| crystal | space group | system | functional | remark | result |
|---|---|---|---|---|---|
| Al₂O₅Sr₂ | Ima2, no. 46 | small hole polaron | DFT-r2SCAN | - | energy gain of the trapped state over the delocalized state 0.48 eV; level position above the VBM 1.66 eV; structural distortion energy ΔE_dist 1.18 eV |
| AgO₅PSn | C2/c, no. 15 | Ag vacancy (VAg), equilibrated with the crystal's decomposition phases | r²SCAN with HSE06 band edges | further charges may be stable | formation energy at the VBM for charge state 0 0.60 eV; formation energy at the VBM for charge state -1 1.88 eV |
| Cu₂HfSTe₂ | C2/m, no. 12 | Hf-site Nb (NbHf) | r²SCAN with HSE06 band edges | - | donor level (1+/0) above Ev 0.04 eV; donor level (1+/0) below Ec 0.36 eV |
| In₂Sb₄SnZn(101) | I4̄2m, no. 121 | terminated by half a plane of Zn, with Sb beneath, from the bulk band edges | DFT-HSE06 | - | electron affinity χ 4.29 eV |
| PbFCl-type FNdS | - | F on the S site (FS), at the chemical potential limit most favorable to the defect | r²SCAN with HSE06 band edges | further charges may be stable | defect formation energy with EF halfway between the VBM and CBM -0.65 eV |
| wurtzite-stannite copper zinc silicon sulfide(010) | - | Cu₂S₂-terminated, with SiS beneath | DFT-r2SCAN | - | out-of-plane displacement of outer copper atoms (positive away from the slab centre) -0.52 Å; out-of-plane displacement of outer sulfur atoms (positive away from the slab centre) 0.09 Å |
| lithium decahydro-closo-decaborate(101̄1) | P6₄22, no. 181 | terminated by H (out of BH₄), with half a plane of H, B, LiH, BH₃ (out of BH₄) and B beneath, from the bulk band edges | DFT-r2SCAN | - | valence band maximum below the vacuum level 6.88 eV |
| BiPaSe4 | P2/m | - | r²SCAN+rVV10 | - | formation energy -1.05 eV atom⁻¹ |
| HZO(001) | P2₁, no. 4 | O-terminated, with O and Hf beneath, from the bulk band edges | DFT-r2SCAN | - | electron affinity χ 3.36 eV |
| Bi₄S₇Sn(0001) | P3̄m1, no. 164 | S-terminated, with Bi, S and Bi beneath, from the bulk band edges | r²SCAN+rVV10 | - | electron affinity χ 5.33 eV |
| magnesium selenate | Pnma, no. 62 | Mg vacancy (VMg) | r²SCAN with HSE06 band edges | - | number of unpaired spins in charge state +4 0.00; number of unpaired spins in charge state +2 0.00; number of unpaired spins in charge state +1 1; number of unpaired spins in charge state 0 0.00; number of unpaired spins in charge state -1 1; number of unpaired spins in charge state -2 0.00 |
| Hf3GeO8 | I-42m | Hf on Ge's site | DFT-HSE06 | - | transition level (2+/0) above Ev 0.68 eV; transition level (2+/0) below Ec 5.71 eV |